First-principles data

Hg3Se2Br2 (space group I213)
functional: r2SCAN+rVV10
theoretical density: 7.50 g cm⁻³
decomposition energy (negative if stable): -49 meV per atom
E_coh: 1.96 eV atom⁻¹
experimental value: Hg3Se2Br2 (monoclinic, C2/m): density 7.577 g/cm³ (calculated from lattice parameters)

ZrAu2 (space group I4/mmm)
functional: PBEsol
theoretical density: 14.71 g cm⁻³
electronic DOS g(E_F): 0.56 per eV per atom

Sr3AsN (space group Pm-3m)
functional: r2SCAN+rVV10
theoretical density: 4.49 g cm⁻³
decomposition energy (negative if stable): 27 meV per atom
E_coh: 3.85 eV atom⁻¹

TaMoTe4 (space group Pmn21)
functional: r2SCAN+rVV10
theoretical density: 8.37 g cm⁻³
decomposition energy (negative if stable): 6 meV per atom
E_coh: 4.42 eV atom⁻¹
electronic DOS g(E_F): 0.38 per eV per atom

Rh3Sn (space group I4/mmm)
functional: r2SCAN
theoretical density: 11.73 g cm⁻³
decomposition energy (negative if stable): 21 meV per atom
E_coh: 5.16 eV atom⁻¹
electronic DOS g(E_F): 0.89 per eV per atom

NbMoSn (space group Cmcm)
functional: r2SCAN
theoretical density: 9.35 g cm⁻³
decomposition energy (negative if stable): 166 meV per atom
E_coh: 5.04 eV atom⁻¹
electronic DOS g(E_F): 0.74 per eV per atom

ScCrS3 (space group R3c)
functional: r2SCAN+rVV10
theoretical density: 3.40 g cm⁻³
E_coh: 5.00 eV atom⁻¹

CsZnAlF6 (space group Imma)
functional: r2SCAN
theoretical density: 4.34 g cm⁻³
decomposition energy (negative if stable): -39 meV per atom
E_coh: 4.56 eV atom⁻¹

AgRhS2 (space group P-31m)
functional: r2SCAN
theoretical density: 6.12 g cm⁻³
decomposition energy (negative if stable): 36 meV per atom
E_coh: 3.98 eV atom⁻¹

TaWC2 (space group P63/mmc)
functional: r2SCAN
theoretical density: 15.11 g cm⁻³
E_coh: 8.03 eV atom⁻¹
electronic DOS g(E_F): 0.445 per eV per atom

K2MgCdP2 (space group Ibam)
functional: r2SCAN+rVV10
theoretical density: 3.08 g cm⁻³
E_coh: 2.67 eV atom⁻¹

Ge4Te3I2 (space group Cm)
functional: optB88-vdW
theoretical density: 5.52 g cm⁻³

CaTh3As4 (space group P4/mmm)
functional: r2SCAN
theoretical density: 7.92 g cm⁻³
E_coh: 5.51 eV atom⁻¹
electronic DOS g(E_F): 0.422 per eV per atom

TiRuIrIn (space group P42/mmc)
functional: r2SCAN
theoretical density: 12.22 g cm⁻³
decomposition energy (negative if stable): 10 meV per atom
E_coh: 5.74 eV atom⁻¹
electronic DOS g(E_F): 0.15 per eV per atom

half-Heusler ScPdBi
functional: r2SCAN
theoretical density: 8.84 g cm⁻³
decomposition energy (negative if stable): -150 meV per atom
E_coh: 4.38 eV atom⁻¹

sodium hydride (space group P63/mmc)
functional: r2SCAN
theoretical density: 1.45 g cm⁻³
decomposition energy (negative if stable): 23 meV per atom
E_coh: 1.98 eV atom⁻¹
experimental value: NaH (Fm-3m): cohesive energy 91.7 kcal/mol (atomization energy per formula unit); NaH (rock salt, Fm-3m): density 1.36 g/cm³ (X-ray density)

BaCo2Al9 (space group P6/mmm)
functional: r2SCAN
theoretical density: 3.89 g cm⁻³
decomposition energy (negative if stable): -61 meV per atom
E_coh: 4.07 eV atom⁻¹
electronic DOS g(E_F): 0.13 per eV per atom

cesium azide (space group C2/m)
functional: r2SCAN+rVV10
theoretical density: 3.64 g cm⁻³
decomposition energy (negative if stable): 6 meV per atom
E_coh: 4.04 eV atom⁻¹
experimental value: CsN3 (I4/mcm): density 3.5 g/cm³ (approximate)

Al6SiP (space group Fm-3m)
functional: r2SCAN
theoretical density: 2.96 g cm⁻³
decomposition energy (negative if stable): 363 meV per atom
E_coh: 3.52 eV atom⁻¹
electronic DOS g(E_F): 0.42 per eV per atom

Pt2GeSiSe2 (space group R3)
functional: r2SCAN+rVV10
theoretical density: 10.00 g cm⁻³
decomposition energy (negative if stable): 12 meV per atom
E_coh: 5.09 eV atom⁻¹

LiGe2O3(OH)3 (space group Cm)
functional: r2SCAN
theoretical density: 4.17 g cm⁻³
decomposition energy (negative if stable): -3 meV per atom
E_coh: 4.39 eV atom⁻¹

CaTcH8 (space group I4mm)
functional: r2SCAN
theoretical density: 2.78 g cm⁻³
decomposition energy (negative if stable): 84 meV per atom
E_coh: 2.86 eV atom⁻¹

W2B7 (space group P-3m1)
functional: r2SCAN
theoretical density: 9.66 g cm⁻³
decomposition energy (negative if stable): 12 meV per atom
E_coh: 6.85 eV atom⁻¹
electronic DOS g(E_F): 0.06 per eV per atom

Zr3Ti3PtBi2 (space group P-62m)
functional: PBEsol
theoretical density: 9.40 g cm⁻³
electronic DOS g(E_F): 0.88 per eV per atom

NaCaLaH6 (space group P-6)
functional: r2SCAN+rVV10
theoretical density: 3.08 g cm⁻³
decomposition energy (negative if stable): 11 meV per atom

NaAgSb2O6 (space group R3)
functional: r2SCAN+rVV10
theoretical density: 5.94 g cm⁻³
decomposition energy (negative if stable): 16 meV per atom
E_coh: 4.20 eV atom⁻¹

Hf3IrAu2Al3 (space group P-62m)
functional: r2SCAN
theoretical density: 12.55 g cm⁻³
E_coh: 5.70 eV atom⁻¹
electronic DOS g(E_F): 0.411 per eV per atom

ScCuAs2 (space group P4/nmm)
functional: PBEsol
theoretical density: 6.57 g cm⁻³
electronic DOS g(E_F): 0.27 per eV per atom

Zn2(Se2O4)(SeO3) (space group P1)
functional: r2SCAN+rVV10
theoretical density: 4.32 g cm⁻³
decomposition energy (negative if stable): 72 meV per atom

CaLa3ON3 (space group R3m)
functional: r2SCAN+rVV10
theoretical density: 6.10 g cm⁻³
decomposition energy (negative if stable): 47 meV per atom
E_coh: 5.98 eV atom⁻¹

KWB3O8 (space group P1)
functional: r2SCAN
theoretical density: 3.37 g cm⁻³
decomposition energy (negative if stable): 43 meV per atom
E_coh: 6.31 eV atom⁻¹

hexagonal LaCl3 (space group P63/m)
functional: r2SCAN+rVV10
theoretical density: 3.87 g cm⁻³
decomposition energy (negative if stable): -456 meV per atom
E_coh: 4.91 eV atom⁻¹
experimental value: density 3.79 g/cm³ (hexagonal), cohesive energy 4.84 eV per atom (heats of formation)